{"compound": "ZnTe(110)/Si₂CN₄(100) interface", "method": "r²SCAN+rVV10", "W_sep [J m⁻²]": 0.49, "shortest interfacial contact distance [angstrom]": 1.94, "interfacial dipole [eV]": -1.14}
{"compound": "La₃TaO₇(001)/LuNiSb(110) interface", "method": "r²SCAN+rVV10", "W_sep [J m⁻²]": 1.54, "shortest interfacial contact distance [angstrom]": 2.02, "interfacial dipole [eV]": -0.20}
{"compound": "PbSe(100)/YCuS₂(100) interface", "method": "r²SCAN+rVV10", "W_sep [J m⁻²]": 0.40, "shortest interfacial contact distance [angstrom]": 2.89, "interfacial dipole [eV]": -0.63}
{"compound": "Ir₃Si(001)/SrN₂O₆(100) interface", "method": "r²SCAN+rVV10", "remark": "this method failed a lab check: work of separation", "W_sep [J m⁻²]": 1.09}
{"compound": "P63/mcm Zr5Ge3(10-11) on P21/m MoTe2(001)", "method": "r²SCAN+rVV10", "W_sep [J m⁻²]": 1.58, "shortest interfacial contact distance [angstrom]": 2.82, "contact potential difference V_CPD [eV]": -1.48}
{"compound": "Ga₂AsP(100) [zincblende (110)]/Bi₂S₃(100) interface", "method": "r²SCAN+rVV10", "W_sep [J m⁻²]": 0.50, "shortest interfacial contact distance [angstrom]": 2.44, "interfacial dipole [eV]": 0.63}
{"compound": "Fd-3m LaMg2(100) on Fm-3m NbN(100)", "method": "r²SCAN+rVV10", "W_sep [J m⁻²]": 1.94, "shortest interfacial contact distance [angstrom]": 2.12, "contact potential difference V_CPD [eV]": 0.40}
{"compound": "BaZrO₃(100)/HgCdTe₂(001) [zincblende (100)] interface", "method": "r²SCAN+rVV10", "W_sep [J m⁻²]": 0.44, "shortest interfacial contact distance [angstrom]": 2.48, "interfacial dipole [eV]": -0.58}
{"compound": "CoAl(110) on V-ended V2AlC(0001) (211 MAX structure)", "method": "r²SCAN+rVV10", "W_sep [J m⁻²]": 4.89, "work of adhesion (capped at twice the metal surface energy) [J m⁻²]": 4.89, "contact angle [deg]": 34, "interfacial spacing d [angstrom]": 2.12}
{"compound": "Mo(100)/GdInO₃(101̄0) interface", "method": "r²SCAN+rVV10", "remark": "this method failed a lab check: work of separation", "W_sep [J m⁻²]": 2.56}
{"compound": "Fddd TiGe2(010) on Fm-3m SrS(100)", "method": "r²SCAN+rVV10", "remark": "this method failed a lab check: work of separation", "W_sep [J m⁻²]": 0.66}
{"compound": "Os(0001) in contact with OsO₂(110)", "method": "r²SCAN+rVV10", "W_sep [J m⁻²]": 2.52, "work of adhesion (capped at twice the metal surface energy) [J m⁻²]": 2.52, "contact angle [deg]": 108, "interfacial spacing d [angstrom]": 1.75}
{"compound": "In(101) in contact with Ta₃N₅(110)", "method": "r²SCAN+rVV10", "remark": "this method failed its lab check", "W_sep [J m⁻²]": 0.89, "work of adhesion (capped at twice the metal surface energy) [J m⁻²]": 0.89, "contact angle [deg]": 43}
{"compound": "VRh₃(110)/InGaSb₂(100) [zincblende (110)] interface", "method": "r²SCAN+rVV10", "remark": "this method failed a lab check: work of separation", "W_sep [J m⁻²]": 3.35}
{"compound": "R-3 CrCl3(0001) on Fm-3m Na2O(111)", "method": "r²SCAN+rVV10", "W_sep [J m⁻²]": 0.35, "shortest interfacial contact distance [angstrom]": 2.80, "interfacial dipole [eV]": 1.99}
{"compound": "P4/mmm TiAlN2(001) [rock salt (100)] on Pm-3m HoTl(100)", "method": "r²SCAN+rVV10", "W_sep [J m⁻²]": 2.12, "shortest interfacial contact distance [angstrom]": 2.52, "contact potential difference V_CPD [eV]": -1.83}
{"compound": "NbIr₃(110)/InGaSb₂(100) [zincblende (110)] interface", "method": "r²SCAN+rVV10", "remark": "this method failed a lab check: work of separation", "W_sep [J m⁻²]": 2.97}
{"compound": "cubic CdSe(110)/BaCl₂(100) interface", "method": "r²SCAN+rVV10", "W_sep [J m⁻²]": 0.44, "shortest interfacial contact distance [angstrom]": 2.61, "interfacial dipole [eV]": 0.50}
{"compound": "Pt(111)/TaSi₂(0001) interface", "method": "r²SCAN+rVV10", "W_sep [J m⁻²]": 5.31, "shortest interfacial contact distance [angstrom]": 2.33, "contact potential difference V_CPD [eV]": 1.62}
{"compound": "Tl(0001) in contact with W₂C(101)", "method": "r²SCAN+rVV10", "W_sep [J m⁻²]": 1.83, "work of adhesion (capped at twice the metal surface energy) [J m⁻²]": 0.94, "contact angle [deg]": 0, "interfacial spacing d [angstrom]": 2.24}
{"compound": "Fd-3m ZnRh2O4(110) on Pnma LaInO3(001)", "method": "r²SCAN+rVV10", "W_sep [J m⁻²]": 2.77, "shortest interfacial contact distance [angstrom]": 1.94, "interfacial dipole [eV]": 1.49}
{"compound": "ZrSi₂(021)/TbTe(100) interface", "method": "r²SCAN+rVV10", "W_sep [J m⁻²]": 1.49, "shortest interfacial contact distance [angstrom]": 2.75, "contact potential difference V_CPD [eV]": 1.56}
{"compound": "Cmc21 Si2N2O(110) on Pca21 HfO2(100)", "method": "r²SCAN+rVV10", "W_sep [J m⁻²]": 2.75, "shortest interfacial contact distance [angstrom]": 1.66, "interfacial dipole [eV]": 0.45}
{"compound": "TiC(100)/Zr₉S₂(001) interface", "method": "r²SCAN+rVV10", "W_sep [J m⁻²]": 3.20, "shortest interfacial contact distance [angstrom]": 2.17, "contact potential difference V_CPD [eV]": 1.01}
{"compound": "Cu₂HgSiSe₄(110)/InGaN₂(110) [wurtzite (10-10)] interface", "method": "r²SCAN+rVV10", "W_sep [J m⁻²]": 0.74, "shortest interfacial contact distance [angstrom]": 1.97, "interfacial dipole [eV]": 0.45}
{"compound": "CaCl₂(010)/MgI₂(0001) interface", "method": "r²SCAN+rVV10", "W_sep [J m⁻²]": 0.12, "shortest interfacial contact distance [angstrom]": 3.63, "interfacial dipole [eV]": 0.34}
{"compound": "Nb₂Se₃(101̄)/trigonal La₂O₃(0001) interface", "method": "r²SCAN+rVV10", "remark": "this method failed a lab check: work of separation", "W_sep [J m⁻²]": 0.79}
{"compound": "Pd₃Sn(100)/NiGe(001) interface", "method": "r²SCAN+rVV10", "W_sep [J m⁻²]": 3.28, "shortest interfacial contact distance [angstrom]": 2.35, "contact potential difference V_CPD [eV]": 0.42}
{"compound": "Pd(001) in contact with Hf-terminated SrHfO₃(101)", "method": "r²SCAN+rVV10", "remark": "this method failed a lab check: a work of adhesion's change between two substrates", "W_sep [J m⁻²]": 1.60, "work of adhesion (capped at twice the metal surface energy) [J m⁻²]": 1.60, "contact angle [deg]": 104}
{"compound": "Pb(111) in contact with TiC(001)", "method": "r²SCAN+rVV10", "W_sep [J m⁻²]": 1.06, "work of adhesion (capped at twice the metal surface energy) [J m⁻²]": 0.93, "contact angle [deg]": 0, "interfacial spacing d [angstrom]": 2.53}
{"compound": "Ba₃In₂O₆(001)/BaHBr(001) interface", "method": "r²SCAN+rVV10", "W_sep [J m⁻²]": 0.29, "shortest interfacial contact distance [angstrom]": 3.32, "interfacial dipole [eV]": -0.44}
{"compound": "Hf₂Te(100)/Cu₂SnTe₃(121) interface", "method": "r²SCAN+rVV10", "W_sep [J m⁻²]": 1.33, "shortest interfacial contact distance [angstrom]": 2.82, "contact potential difference V_CPD [eV]": -0.80}